Compound, System, Functional, Remark, Result
"initially bare tetragonal SrTiO3(001), TiO2-ended, after replacing 2.5 O per nm² by 2 Cl each", "removal of one surface atom as TiCl4(g), 1.21 nm² cell", r2SCAN+rVV10, not checked against measurements; an upper bound, "E_removal (easiest site found, any ligands from the surface) 5.48 eV"
reaction Al(EtCp)(CH3)* → Al(CH3)* + (EtCp)* on Al/Ru-terminated RuAl(110), -, harmonic transition-state theory on optB88-vdW//rev-vdW-DF2, the same calculation in rev-vdW-DF2 missed its lab check on barriers, "common logarithm of the rate constant of the back reaction in s⁻¹ per site, at 300 °C and unit coverages 8.7"
WO₂Cl₂* on Si-terminated tetragonal WSi₂(112) with W* preadsorbed at 18.5 nm⁻², periodic surface cell of 1.24 square nanometres, rev-vdW-DF2, this method missed its lab check on clean surfaces; the surface itself rearranges; an adsorbed state may be short-lived; it may split as it lands; the layer is metastable, adsorption energy E_ads (negative = bound) -7.76 eV
AlN, "complex of a zirconium substitutional on aluminum and a hydrogen interstitial defect, charge +1, spin 1/2, about Cs symmetry, nucleus: Al with 4 N at 1.88 to 1.90 Å, 3.63 Å from the atom with the most spin", r2SCAN on HSE06 geometries, "this charge is never the stable one; the sign means little, as η is near 1", ²⁷Al quadrupolar coupling constant -1.64 MHz